DFT results

The etch step (*Si)2(*SiCl)SiCl + H(g) → (*Si)2SiHCl + *SiCl• (H• breaking the Si-Si dimer bond) on Cl-terminated Si(100)-(2×1), one Cl per dimer atom (1.18 nm² cell) was studied in r2SCAN+rVV10 (remark: this method missed its lab check on barriers; no saddle was found; semilocal DFT tends to lower or remove radicals' barriers; the barrier from the intact adsorbed state is unknown), where its reaction barrier with respect to the path's starting point equals 0.00 eV.

Within rev-vdW-DF2//r2SCAN+rVV10, the reaction O-H* + benzaldehyde → O-(benzaldehyde·H)* on methylated amorphous SiO2 (a model of SiOCH), with 2.8 Si-CH3 and 1.4 OH per nm² (1.45 nm² cell) (remark: r2SCAN+rVV10 missed its lab check on barriers; a lower, reacted state exists; one patch of a glass that a learned potential made; the slab may have a lower form) is found to have an E_TS − E_IS, with the adsorbed state as initial state (IS) of 1.45 eV.